Computed values

FeCoPt₂ (#8); DFT-HSE06; total magnetic moment per atom 1.5 μB per atom